First-principles data

binary-encounter-Bethe (BEB) theory on Hartree-Fock orbitals with an ωB97M-V threshold predicts that gaseous Ge(CH2Ph)Cl3 (name: (benzyl)trichlorogermane) (remark: not checked against measurements) has a maximum total electron-impact ionization cross section of 26.0 Å² and an electron energy at the peak of the ionisation cross section of 73 eV.
transition-state theory on ωB97M-V//r2SCAN+rVV10 predicts that tricarbonyl(trimethylenemethane)ruthenium adsorbed on a full inhibitor layer of butyl(dimethylamino)dimethylsilane (bound by SiMe2(nBu)(NMe2) + H* → SiC6H15* + C2H7N; 0.7 per nm²) on methylated a-SiO2 representing SiOCH, with surface densities of 2.8 nm⁻² for Si-CH3 and 1.4 nm⁻² for OH (A = 1.45 nm² per cell) (remark: not checked against measurements; one patch of a glass that a learned potential made; the slab may have a lower form; with estimated vibrations) has an Arrhenius activation energy of molecular desorption at 250 °C of 0.58 eV, a log10 k_des (k_des in s⁻¹) for desorption of the intact molecule at 150 °C of 10.6, a log10 k_des (k_des in s⁻¹) for desorption of the intact molecule at 250 °C of 11.9 and a log10 k_des (k_des in s⁻¹) for desorption of the intact molecule at 350 °C of 12.8.
HSE gives Va_Ga in β-Ga2O3 in C2/m, monoclinic (charge 0, spin 1/2, on the Ga site with 4 O at a mean 1.84 Å, about C1 symmetry, nucleus: Ga with 6 O at 1.92 to 2.20 Å, 2.2 Å from the atom with the most spin) (remark: this charge is never the stable one; the sign means little, as η is near 1) a CQ(⁶⁹Ga) of -19.8 MHz and an asymmetry parameter of the electric-field-gradient (EFG) tensor of 1.
r²SCAN gives an O atom (neighbours Zn at 1.98 Å (which has 4 O), In at 2.04 Å (5 O), Zn at 2.10 Å (4 O), Zn at 2.11 Å (4 O); 2.33 Å from the defect) at interstitial H (charge 0; as H on metal; nearest metals Zn at 1.7 Å, Ga at 2.4 Å, Zn at 2.5 Å, Ga at 2.8 Å and In at 3.0 Å) in amorphous InGaZnO4 (cooled at 270 K/ps) (remark: a learned potential made the glass; the structure isn't a minimum in HSE06; this form is never the stable one in HSE06) a ¹⁷O Fermi contact term of -47.4 MHz, a principal value of A(¹⁷O) with the smallest magnitude of -24.6 MHz, a ¹⁷O hyperfine principal value (intermediate in magnitude) of -24.9 MHz and a largest-magnitude principal value of the ¹⁷O hyperfine tensor of -92.7 MHz.
r²SCAN gives a Zn atom (bonded to 4 O; 3.46 Å from the defect) (the higher in coupling of 2 such) at an O vacancy holding one H (charge +1; as H on metal; the missing O was bonded to 2 In and 1 Zn; nearest metals Zn at 1.8 Å, In at 2.1 Å, Zn at 2.7 Å, In at 2.7 Å and Zn at 2.9 Å) in amorphous In-Zn oxide (In:Zn = 1:3) (remark: such values missed their lab check; a learned potential made the glass; includes a lasting rearrangement of the glass) a ⁶⁷Zn quadrupolar coupling constant C_Q of 46.8 MHz and an EFG tensor asymmetry of 0.17.
r2SCAN ΔSCF on r2SCAN+rVV10 geometries predicts that a surface Mo atom (bonded to 10 Mo, and to 2 C of the adsorbate; level with the adsorbate-free surface's top heavy atom) beside intact adsorbed Mo(CO)6 on adsorbate-free Mo (110) facet (θ = 0.89 nm⁻²) (remark: its lab check passed, but had no case like this; partly dissociated, with a bond stretched by over 18%) has an EB(Mo 3d5/2) (EF = 0, calibrated to one experimental line) of 227.58 eV, a Mo 3d5/2 CLS relative to the substrate component of -0.31 eV, a Mo 3d5/2 BE shift from the substrate line (initial-state part only) of -0.24 eV and a relaxation contribution to the Mo 3d5/2 chemical shift with respect to the substrate peak of -0.07 eV.
r2SCAN+rVV10 predicts that Si2Cl6 adsorbed on bare monoclinic HfO2(-111) (coverage 0.76 per nm², intact) (remark: at best metastable, as a reacted form is lower in r2SCAN+rVV10) has a deformation energy of the surface of 1.70 eV, an energy cost of distorting the adsorbate from its free geometry to its adsorbed geometry of 3.39 eV, an interaction energy of the deformed adsorbate and surface of -7.57 eV and a non-local dispersion part of the adsorption energy of -0.84 eV.
transition-state theory on r2SCAN+rVV10 predicts that the reaction O-H* + HfCl4 → O-HfCl3* + HCl at a full inhibitor layer of butylphosphonic acid (bound by BuPO3H2 + OH* → PC4H10O3* + H2O; 5.4 per nm²) on amorphous Al2O3 surface bearing 7.2 OH groups per nm² (supercell area 1.11 nm², p_gas = 10 Pa) (remark: not checked against measurements; from a constrained structure, not a true saddle; one patch of a glass that a learned potential made; the final products' energy is unknown; the reference layer relaxed to a lower form; the slab has a lower form; with estimated vibrations) has a log10 of the site-normalised net rate (s⁻¹) at 150 °C, parallel reactions not considered of -73.4, a log10 of the site-normalised net rate (s⁻¹) at 250 °C, parallel reactions not considered of -59.4 and a log10 of the site-normalised net rate (s⁻¹) at 350 °C, parallel reactions not considered of -49.9.
r²SCAN gives Sn_Ti substitutional defect in amorphous Ti42Si8N50 (mean across local environments, one per site) (remark: not checked against measurements; a learned potential made the glass; sites were chosen for an easy hop of the host's atom) a jump barrier into an adjacent titanium vacancy of 0.56 eV.
r²SCAN predicts that an ordered alloy with N on 1 of 16 C sites in C in Fd-3m (neutral C15N cell of symmetry R3m, in shear on (111) along [11-2], other stresses relaxed) (remark: the cell distorts with no load, and only one orientation of that was followed; on a coarse k-mesh that may miss the band edges) has a HOMO–LUMO gap at the maximum r2SCAN stress (zero if the dopant introduces carriers) of 0.00 eV.
r2SCAN-D4/SMD//B3LYP-D4 gives the aqueous-phase reaction between CH3C(O)OOH and GeHF(SiH3)2 forming CH3COOH and GeHF(SiH3)(OSiH3) (in pure water, 1 M undissociated molecules, continuum solvation only) (remark: checked against only a few measurements) a reaction Gibbs energy ΔrG at 25 °C of -428.8 kJ/mol.
PBEsol + non-self-consistent spin-orbit coupling on rescaled r2SCAN geometries predicts that a free-standing 1.64 nm diameter [100] nanowire of TaAs in I41md (42 atoms per repeat, as Ta21As21) (remark: partly reconstructed from the ideal cut; functionals differ widely on its moments; its moments gain little, and may vanish with more k-points) has an electronic density of states at the Fermi energy, N(EF) of 0.538 states/(eV atom).
PBEsol + Boltzmann transport with a constant relaxation time predicts that YIr4B4 in P42/n (r2SCAN structure) (remark: the same calculation in r2SCAN missed its lab check on Hall coefficients for a constant mean free path; so anisotropic that a polycrystal's value can lie far from the mean) has a normal Hall coefficient at 295 K (low field along a, negative for n-type conduction) of 4.13 ×10⁻¹⁰ m³/C, a low-field ordinary Hall coefficient RH at 295 K for B ∥ c of 0.804 ×10⁻¹⁰ m³/C and a direction-averaged ordinary low-field Hall coefficient RH at 295 K (negative for electrons) of 3.02 ×10⁻¹⁰ m³/C.
PBEsol on r2SCAN+rVV10 geometries predicts that Be in place of Hf at the 180° domain wall on (010) in polar orthorhombic (Pca21) Hf0.5Zr0.5O2 (with the tetragonal pattern reversed and the polar layers in register, which is locally Pbca, cations ordered in planes that alternate along c, charge -2, defect at (0, 0, 0) of the non-polar parent's cell, one defect per 53 Å² of wall, wall moving with oxygen crossing the cation plane) (remark: not checked against measurements) has an Eb of the pristine domain wall (same wall area) of 0.729 eV.
ωB97X-D3(BJ) predicts that the transition state of the gas-phase reaction SiCl3(CH2CH2CH3) + Si(OH)2(OSiH3)2 → Si(OH)(OSiH3)2(OSiCl2(CH2CH2CH3)) + HCl (singlet path; second reactant: a molecular model of a geminal silanol; surface modeled: silica) has an incipient H–Cl bond distance of 1.76 Å and a Mayer bond order of the forming H-Cl bond of 0.33.
r²SCAN predicts that a Zn atom (bonded to 4 O; 3.51 Å from the defect) at interstitial H (charge -1; as H on metal; nearest metals Zn at 1.6 Å, Zn at 1.8 Å, In at 2.9 Å, Zn at 3.0 Å and In at 3.3 Å) in amorphous oxide with a metal composition of In:Ga:Zn = 1:1:4 (remark: such values missed their lab check; a learned potential made the glass; usually not the lowest form at this charge) has a ⁶⁷Zn quadrupolar coupling constant C_Q of 19.8 MHz and an EFG tensor asymmetry of 0.37.